Task: estimate the SCAN result for magnesium zinc yttrium silicide (MgZnYSi₂) (space group Pmmm).
Answer: near-Fermi-level density of states (DOS, window half-width ≈ 0.4 eV) 0.295 states/eV per atom